Calculated properties

In/W(110), single adatom at a close-packed step by PBEsol (remark: the same calculation in r2SCAN+rVV10 missed its lab check on barriers) → hopping barrier on the upper terrace 0.265 eV, hopping barrier along the step's foot 0.277 eV, barrier for descending the step by a hop, from its upper edge 0.510 eV, Ehrlich-Schwoebel barrier by a hop (descent saddle less terrace saddle) 0.303 eV
amorphous SiO$_2$ with a surface OH density of 4.1 nm⁻², band of the Si-O stretch of O bonded to Hf and Si (mixed with the Si-O stretch of OH bonded to Si; the higher in wavenumber of 2 such; one mode per cell) at the reacting site after the step O-H* + O-Hf(C5H5)(NMe2)2* → (O)2Hf(C5H5)(NMe2)* + HNMe2 (earlier: HfCp(NMe2)3 binds at O-H and loses NMe2 as HNMe2), 1.5 nm² supercell by PBEsol (remark: not checked against measurements; one small patch, and a learned potential made the glass; the product may have lower forms; rough, from few k-points) → infrared intensity (per cell, summed over both in-plane directions) 50 km/mol
shorted capacitor of polar (Pca21) Hf0.5Zr0.5O2 (001) on Ti-ended TiN(111) and under Ir(111), 8 cation planes thick, ordered alloy, rock-salt TiN and fcc Ir strained to fit the film, abrupt single-domain model, polarization counted from cubic fluorite, polarized toward the top interface, planes counted from the interface that the polarization points away from by r2SCAN+rVV10 (remark: not checked against measurements; the top electrode is strained by up to 6.9%) → mean cation Bader charge in cation plane 7 2.67 e, mean cation Bader charge in cation plane 8 2.43 e
the reaction SiI3N(C(CH3)(NCH(CH3)2))(CH(CH3)2)* → SiI2N(C(CH3)(NCH(CH3)2))(CH(CH3)2)* + I* on Co/Si-terminated CoSi2(110) by harmonic transition-state theory on RPBE//rev-vdW-DF2 (remark: further bonds break past the saddle) → log10 of the backward rate constant in s⁻¹ (300 °C, per site at unit coverages) 1.2, log10 of the reaction probability per collision from the gas (300 °C) -16.6
corundum (Al$_2$O$_3$), Al self-interstitial (Al$_\text{i}$), N↑ − N↓ equivalent to 1 μB at q = +2 and 0 μB at q = +1 by HISS (remark: one charge is never the lowest (negative U); such values missed their lab check) → emission width at 0 K (hole capture at charge +1) 0.87 eV
bare Au(111) surface, ordered monolayer of the amine C18H39N (R-NH2 → RNH2*, R = octadecyl) by optB88-vdW on rev-vdW-DF2 geometries (remark: not checked against measurements; without the herringbone reconstruction; a small difference, which magnifies errors; at one density or more, not every molecule is bonded to the surface) → reaction energy per added molecule (on going from 3.92 to 4.58 per nm², negative if favourable) -2.1 eV, reaction energy per added molecule (on going from 4.58 to 5.49 per nm², negative if favourable) -3.5 eV
clean bixbyite-type Y$_2$O$_3$(111), etch step (*Cl)2(*O)2(*OH)3YCl → the surface without it + YCl3(g) (YCl3 leaving; once the site has reacted with 3 HCl), 1.94 nm² supercell by RPBE//r2SCAN+rVV10 (remark: not checked against measurements) → reaction energy (to the separated products) 2.93 eV, desorption energy of the gaseous product 2.68 eV
wurtzite GaN with 8.33% Zn and 8.33% Si on the cation sublattice, (0001)-oriented film at -2% biaxial strain, single Ga$_{40}$Zn$_4$Si$_4$N$_{48}$ special quasirandom structure, lowest unconstrained polarization-switching path found for 48 formula units by PBEsol (remark: not checked against measurements) → switching barrier 110.7 meV per formula unit